Simulation summary

GGA-PBEsol run on 4H-barium manganite (remark: not the ground state; doubtful: the gap is so narrow that the bands may be inverted) finished: hole mass (harmonic mean over directions) = 1.906 m_e
revPBE run on Li2HfWO6 [P4/m] finished: hole mass (harmonic mean over directions) = 1.804 m_e
DFT-LDA run on H2O [P42nm], +2.4% uniaxial strain along [001] (remark: doubtful) finished: hole mass (harmonic mean over directions) = 1.825 m_e
GGA-PBEsol run on stephanite (Ag5SbS4), (010) in-plane biaxial strain of +2%, no out-of-plane cell relaxation finished: hole mass (harmonic mean over directions) = 1.176 m_e, energy relative to the unstrained cell = 4.623 meV/atom, mean in-plane stress, positive in tension = 1.832 GPa
SCAN run on K2SeBr6 (potassium hexabromoselenate) [Fm-3m], 2 GPa (remark: doubtful) finished: hole mass (harmonic mean over directions) = 0.804 m_e
GGA-PBE run on BiSbO4 (bismuth antimonate) [Cmmm] finished: hole mass (harmonic mean over directions) = 0.712 m_e
rev-vdW-DF2 run on SnGe3Se3Te [Pm], +0.75% [010] uniaxial strain finished: hole mass (harmonic mean over directions) = 0.322 m_e, energy relative to the unstrained cell = 0.203 meV/atom, uniaxial stress, positive in tension = 0.344 GPa
revPBE run on TiGeSi4N8 [F-43m] (remark: doubtful) finished: hole mass (harmonic mean over directions) = 1.229 m_e
DFT-LDA run on GeBi2Sb2S7 [P3m1] finished: hole mass (harmonic mean over directions) = 0.384 m_e
PBE+D3(BJ) run on SiO2 [P6222] (remark: doubtful) finished: hole mass (harmonic mean over directions) = 2.968 m_e
r2SCAN+D3(BJ) run on InGaSe2 [P-6m2] finished: hole mass (harmonic mean over directions) = 0.248 m_e
GGA-PBEsol run on CdI2 (cadmium iodide), 2D form, +1% equibiaxial in-plane strain finished: hole mass (harmonic mean over directions) = 0.713 m_e, energy relative to the unstrained cell = 1.111 meV/atom, mean in-plane stress, positive in tension = 0.351 N/m
TPSS run on CsAlS2 [Fd-3m] (remark: doubtful) finished: hole mass (harmonic mean over directions) = 0.933 m_e
GGA-PBE run on Ag2TaSbO6 [R-3], sheared by +3.6% between the [1-100] and [0001] axes (remark: doubtful) finished: hole mass (harmonic mean over directions) = 2.872 m_e
GGA-PBEsol run on HfZr3O8 [P-4m2], (001) in-plane biaxial strain of +3%, no out-of-plane cell relaxation (remark: doubtful) finished: hole mass (harmonic mean over directions) = 1.341 m_e
GGA-PBE run on GeSiO4 [Cc], (001) in-plane biaxial strain of -2.4%, no out-of-plane cell relaxation (remark: doubtful) finished: hole mass (harmonic mean over directions) = 4.517 m_e